DFT results

| Formula | Symmetry | Functional | Result |
|---|---|---|---|
| Zn5SeTe4 | I-4m2 | SevenNet-l3i5 (machine-learned potential) | C44 29.38 GPa; ν_VRH 0.316; polycrystalline longitudinal sound velocity 3.726 km/s; transverse wave speed cT in a polycrystalline solid 1.933 km/s; θD from the mean sound velocity 211.3 K |
| SrMg2As2O8 | P-3 | MACE-MPA-0 (machine-learned potential) | C44 18.84 GPa; ν_VRH 0.338; polycrystalline longitudinal sound velocity 5.470 km/s; transverse wave speed cT in a polycrystalline solid 2.706 km/s; θD from the mean sound velocity 356.6 K |
| tantalum monoboride (TaB) | Fm-3m | AM05 | C44 131.0 GPa; ν_VRH 0.232; polycrystalline longitudinal sound velocity 6.142 km/s; transverse wave speed cT in a polycrystalline solid 3.627 km/s; θD from the mean sound velocity 525.3 K |
| BaLaPt | P4/nmm | SOGGA | C44 3.38 GPa; ν_VRH 0.396 |
| MgHg2Be2Te5 | R3m | PET-OMAD-S (machine-learned potential) | C44 13.36 GPa; ν_VRH 0.343; polycrystalline longitudinal sound velocity 3.243 km/s; transverse wave speed cT in a polycrystalline solid 1.587 km/s; θD from the mean sound velocity 172.5 K |
| BaPbCl4 | P4/mmm | GAM | C44 -1.12 GPa |
| CdLa2MnO6 | R-3 | r2SCAN+rVV10 | C44 32.95 GPa; maximum local spin moment 2.635 Bohr magnetons; M_orb for the most magnetic atomic species -0.021 Bohr magnetons; ν_VRH 0.376; polycrystalline longitudinal sound velocity 5.547 km/s; transverse wave speed cT in a polycrystalline solid 2.475 km/s |
| Sc2WMo | P4mm | MACE-MPA-0 (machine-learned potential) | C44 50.83 GPa; ν_VRH 0.266; polycrystalline longitudinal sound velocity 4.471 km/s; transverse wave speed cT in a polycrystalline solid 2.525 km/s; θD from the mean sound velocity 312.3 K |